Calculated properties

- the gas-phase dissociative electron attachment e⁻ + IrF2(NH2) → IrF2⁻ + NH2: ωB97M-V//ωB97X-D3(BJ) (remark: not checked against measurements) 0 K thermochemical threshold energy -0.05 eV
- dissociative ionization of gaseous Al(GeH3)Cl2 by electron impact to give AlCl2 + GeH3⁺ + 2 e⁻: r²SCAN-D4//ωB97X-D3(BJ) (remark: not checked against measurements) 0 K thermochemical threshold energy 10.93 eV
- the gas-phase ion-pair formation e⁻ + GeMe(NH2) → GeMe⁺ + NH2⁻ + e⁻: ωB97M-V//ωB97X-D3(BJ) (remark: not checked against measurements) 0 K thermochemical threshold energy 9.99 eV
- Mo(110), with half a layer of O in threefold hollows (2×1), after adsorbing 21.5 F per nm², reaction HF(g) → F(surface) + 1/2 H2(g), 1.12 nm² cell: r²SCAN+rVV10 (remark: this method missed its lab check; a rebuilt layer, which a real surface needn't reach) cumulative average reaction energy up to this coverage, starting from zero -0.78 eV
- gas-phase ion-pair formation e⁻ + GaMe2(NH2) → GaMe2⁺ + NH2⁻ + e⁻: ωB97M-V//ωB97X-D3(BJ) (remark: not checked against measurements) 0 K thermochemical threshold energy 9.19 eV
- polar orthorhombic (Pca21) ZrO2 with Mg on 3.12% of the cation sites and compensating vacancies on 1.56% of the O sites, epitaxial constraint: polar phase (001), biaxial strain -2%, orientation of lowest energy for this phase, 1 SQS, Zr31MgO63: r²SCAN+rVV10 (remark: not checked against measurements) shortest lattice parameter of the pseudocubic cell 4.957 Å, intermediate edge length of the pseudocubic cell 5.156 Å, largest pseudocubic lattice parameter 5.285 Å
- rock salt AlN with Gd on 25% of the cation sites, stress-free, one quasi-random Al36Gd12N48 cell: r2SCAN (remark: the same calculation in r2SCAN+rVV10 missed its lab check) relative energy with respect to the wurtzite phase 433.9 meV per formula unit
- amorphous Ga-Zn oxide (Ga:Zn = 1:5), O atom (neighbours Zn at 1.86 Å (which has 4 O), Zn at 1.87 Å (3 O), Zn at 1.95 Å (4 O); 2.81 Å from the defect) at an O vacancy holding two H (charge 0; as two H on metals; the missing O was bonded to 4 Zn; nearest metals Zn at 1.7 Å, Zn at 1.8 Å, Zn at 2.8 Å, Zn at 2.9 Å and Zn at 3.7 Å): r2SCAN (remark: such values missed their lab check; a learned potential made the glass) C_Q (e²qQ/h) of ¹⁷O 4.07 MHz, ηQ 0.57